Formula  Space group  System  Theory  Remark  Formation energy [eV per atom]
La3InSn3  C2/m  -  r²SCAN+D3(BJ)  -  -0.84
HgCu2GeTe2S2  Pmn2_1  -  DFT-r2SCAN  -  -0.23
AuKBr3  C2/m  -  DFT-r2SCAN  -  -1.07
V2MoS6  C2/m  sheet, 1 layer  HSE06+D3(BJ)  doubtful: it includes the strain energy of another functional's geometry  -0.82
CrVTaC2  R3m  -  DFT-PBEsol  -  -0.41
Mg6S5Se  C2/m  -  DFT-HSE06  -  -1.55
La5P4Sb  C2/m  -  r²SCAN+SOC  doubtful: it includes the strain energy of another functional's geometry  -1.74
Pd2YGe2  I4/mmm  -  SCAN+rVV10  doubtful: it includes the strain energy of another functional's geometry  -0.94